Simulation summary

Task: estimate the PET-OMat-S (machine-learned potential) result for Ni₃Au₄ (Cm).
Answer: volume 14.9 Å³/atom

Task: estimate the LDA result for In₄Fe₃Mn (P4/mmm) (remark: doubtful: it relaxed to a cell whose proportions differ from the given one's by over 8%; without LO-TO splitting).
Answer: highest Γ-point phonon frequency 236 cm-1

Q: What does WC give for AgLuSi (P6̄2m)?
A: The computed band gap is 0.00 eV.

Q: What does rev-vdW-DF2 give for InYSe₃ (R3m)?
A: The E_f is -1.19 eV/atom.

Task: estimate the HSE06+BSE result for thortveitite-type In₂Ge₂O₇ (+1.5% shear strain between [001] and [010]).
Answer: refractive index n at 589 nm with electron-hole interaction 1.954

Task: estimate the vdW-DF result for ZnSiO₃ (Cmcm).
Answer: E_f -2.17 eV/atom
In the lab, ZnSiO3 (phase not stated) shows a formation enthalpy of -1260 kJ/mol (298 K).

Task: estimate the OFR2 result for V5W4 (P-3m1).
Answer: volume 14.2 Å³/atom

Task: estimate the PBEsol result for HgNaSe (C2/m) (-1% uniaxial strain along [001]).
Answer: direction-averaged hole mass mh (harmonic mean) 0.452 m_e, E_strained − E_unstrained 0.158 meV per atom and applied uniaxial stress (σ > 0 for tension) -0.128 GPa